Formula; Symmetry; Theory; E_form [eV/atom]; experimental value
InSb₂Se₃; P-3m1; r²SCAN+rVV10; -0.38; -
FeCo5Ga2; P4/mmm; r²SCAN; -0.18; -
FeNiSi; Pnma; r²SCAN; -0.35; -
MgCl6; P-1; r²SCAN; -0.93; -
Al; P6/mmm; r²SCAN; 0.35; -
Y₂IrCu; P2₁/m; r²SCAN; -0.64; -
Hf2NiAl3; R-3m; r²SCAN; -0.59; -
Ba₂MgH₆; P-3m1; r²SCAN; -0.57; -
AgGa₃As₂Se₂; P-4m2; r²SCAN+rVV10; -0.46; -
mullite-type Bi₂Fe₂Al₂O₉; -; r²SCAN+U; -2.15; -
Si₃As₄; P-43m; r²SCAN; -0.05; -
GaSiO3; P-31m; r²SCAN+rVV10; -2.51; -
CoC₆H₂O₄N₂·4H₂O; P-1; r²SCAN+rVV10; -0.77; -
vysotskite (palladium sulfide); -; r²SCAN; -0.47; formation enthalpy -75 kJ/mol
ZrV₂O₆; Cm; r²SCAN+U; -2.86; -
CsClO4; Pnma; r²SCAN; -0.75; formation enthalpy -103.86 kcal/mol, or -0.75064 eV/atom (orthorhombic, 298 K)